- a-HfO2 slab with 6.7 surface OH per nm², reaction [C4H10O3Si]H* + Hf(NMe2)4 → [C4H10O3Si]Hf(NMe2)3* + HNMe2 (Hf(NMe2)4 = tetrakis(dimethylamido)hafnium) at a full inhibitor layer of butyltrihydroxysilane (bound by Si(nBu)(OH)3 + OH* → SiC4H11O3* + H2O; 4.2 per nm²), 1.19 nm² cell, gas at 10 Pa: transition-state theory on optB88-vdW//r2SCAN+rVV10 (remark: not checked against measurements; one patch of a glass that a learned potential made; the reference layer relaxed to a lower form; with estimated vibrations) log10 of the net turnover frequency in s⁻¹ at 150 °C, neglecting competing reactions 1.3, log10 of the net turnover frequency in s⁻¹ at 250 °C, neglecting competing reactions -0.1, log10 of the net turnover frequency in s⁻¹ at 350 °C, neglecting competing reactions -1.0
- bare W(110), reaction [C4H9S]* + HfI4 → I* + [C4H9S]HfI3 at a full inhibitor layer of butanethiol (bound by BuSH → C4H9S* + ½ H2; 6.1 per nm²), less one molecule per cell,, 1.48 nm² cell: r2SCAN+rVV10 (remark: not checked against measurements; the reference layer relaxed to a lower form; the top may be a constrained point on the way into the layer) ETS − E(separated reactants) 1.74 eV
- clean TiN (100) facet, reaction AlH3(NMe3) → AlH3* + NMe3* (AlH3(NMe3) = trihydrido(trimethylamine)aluminium), 1.16 nm² cell: optB88-vdW//r2SCAN+rVV10 (remark: r2SCAN+rVV10 missed its lab check on barriers; a lower path may exist; its electronic state is in doubt; the saddle may be that of another motion) ΔE‡ (from the adsorbed state) 0.53 eV, ETS − E(separated reactants) -1.41 eV
- bare (0001) face of ruthenium, reaction RuO4 → RuO4* (between the inhibitors) at a full inhibitor layer of ethanethiol (bound by EtSH → C2H5S* + ½ H2; 6.3 per nm²), 1.57 nm² cell, gas at 10 Pa: transition-state theory on rev-vdW-DF2//r2SCAN+rVV10 (remark: not checked against measurements; each molecule is taken to wait as the bound ion; from a constrained structure, not a true saddle; the adsorbed precursor is ionized, so this holds only at about one per cell; the inhibitors move aside, over an unknown barrier; the top may be a constrained point on the way into the layer; with estimated vibrations) log10 of the net turnover frequency in s⁻¹ at 150 °C, neglecting competing reactions -1.3, log10 of the net turnover frequency in s⁻¹ at 250 °C, neglecting competing reactions -0.9, log10 of the net turnover frequency in s⁻¹ at 350 °C, neglecting competing reactions -0.7
- a-SiO2 slab with 4.1 surface OH per nm², bis(ethylcyclopentadienyl)ruthenium adsorbed on a full inhibitor layer of octylphosphonic acid (bound by OctPO3H2 + OH* → PC8H18O3* + H2O; 4.1 per nm²), 1.45 nm² cell: transition-state theory on rev-vdW-DF2//r2SCAN+rVV10 (remark: not checked against measurements; one patch of a glass that a learned potential made; the slab has a lower form; with estimated vibrations) common logarithm of k_des in s⁻¹ for the molecularly adsorbed species leaving intact at 150 °C 12.7
- bare (110) face of copper, reaction MoCl5 → MoCl5* (between the inhibitors) at a full inhibitor layer of butanethiol (bound by BuSH → C4H9S* + ½ H2; 5.6 per nm²), less one molecule per cell,, 1.08 nm² cell, gas at 10 Pa: transition-state theory on rev-vdW-DF2//r2SCAN+rVV10 (remark: not checked against measurements; from a constrained structure, not a true saddle; the adsorbed precursor is ionized, so this holds only at about one per cell; the inhibitors move aside, over an unknown barrier; the top may be a constrained point on the way into the layer; with estimated vibrations) log10 of the net turnover frequency in s⁻¹ at 250 °C, neglecting competing reactions 4.0, log10 of the net turnover frequency in s⁻¹ at 400 °C, neglecting competing reactions 1.4, log10 of the net turnover frequency in s⁻¹ at 550 °C, neglecting competing reactions -1.3
- β-Si3N4(0001) with 6.0 Cl and 6.0 NH per nm², RuO4 adsorbed, 1.50 nm² cell: transition-state theory on HSE06-D3(BJ)//r2SCAN+rVV10 (remark: not checked against measurements) common logarithm of k_des in s⁻¹ for the molecularly adsorbed species leaving intact at 150 °C 12.3, common logarithm of k_des in s⁻¹ for the molecularly adsorbed species leaving intact at 250 °C 12.9
- amorphous TiO2 with 4.1 OH nm⁻² after the reaction O-H* + MoO2Br2 → O-MoO2Br* + HBr, reaction MoO2Br* + H2 → MoHOBr(OH)*, 1.46 nm² cell, gas at 10 Pa: transition-state theory on rev-vdW-DF2//r2SCAN+rVV10 (remark: not checked against measurements; one patch of a glass that a learned potential made; the precursor's own reaction is doubtful; the product can fall back, so it assumes a further step that takes 1 s; with estimated vibrations) log10 of the net turnover frequency in s⁻¹ at 150 °C, neglecting competing reactions -16.1, log10 of the net turnover frequency in s⁻¹ at 250 °C, neglecting competing reactions -13.8, log10 of the net turnover frequency in s⁻¹ at 350 °C, neglecting competing reactions -13.5, log10 of the net turnover frequency in s⁻¹ at 450 °C, neglecting competing reactions -13.3
- bare cubic TaN(100), distorted, reaction HfCp(NMe2)3 → Hf(C5H5)(NMe2)2* + NMe2* (HfCp(NMe2)3 = (cyclopentadienyl)tris(dimethylamido)hafnium), 1.54 nm² cell: r2SCAN+rVV10 (remark: not checked against measurements; a structure isn't fully relaxed; the ideal slab's distortion is peculiar to this cell) reaction energy from the separated reactants to the adsorbed products -4.27 eV
- a-Al2O3 slab with 7.2 surface OH per nm², reaction O-H* + MoO2(acac)2 → O-MoO2(acac)* + Hacac (MoO2(acac)2 = bis(acetylacetonato)dioxomolybdenum) at a full inhibitor layer of bis(dimethylamino)dimethylsilane (bound by SiMe2(NMe2)2 + H* → SiC4H12N* + C2H7N; 1.8 per nm²), 1.11 nm² cell: r2SCAN+rVV10 (remark: not checked against measurements; a higher saddle may lie on the way; an unconfirmed saddle; crowded by its periodic images; one patch of a glass that a learned potential made; the slab has a lower form) ΔE‡ (from the adsorbed state) 0.81 eV